Calculated properties

Mo replacing Al at the Σ = 11 (113)[1-10] symmetrical tilt grain boundary in Cu3Au-type Al3Sc (0.9 solutes per nm² of boundary) was studied in DFT-r2SCAN, where its shortest Mo-Al distance equals 2.81 Å, its shortest Mo-Sc distance equals 2.89 Å, its Bader charge of the Mo solute equals -1.21 e and its expansion normal to the boundary, relative to the clean one equals 0.01 Å.